Computed values

## ZrN (#225)
DFT-r2SCAN results
remark: not checked against measurements
bulk ballistic conductance per unit area along [1-10] at room temperature: 1.13 ×10¹⁵ S/m²